crystal  symmetry  system  functional  result
Mg4TeSe3  R3m  Te vacancy (V_{Te})  r2SCAN+rVV10 with HSE06 band edges  no. of unpaired e⁻ (charge +2) 0.00; no. of unpaired e⁻ (charge +1) 1; no. of unpaired e⁻ (charge 0) 0.00
WMoO6 (tungsten molybdenum oxide)  Amm2  Nb-for-W substitution (Nb_{W})  r2SCAN with HSE06 band edges  no. of unpaired e⁻ (charge +2) 1; no. of unpaired e⁻ (charge +1) 0.00; no. of unpaired e⁻ (charge -1) 0.00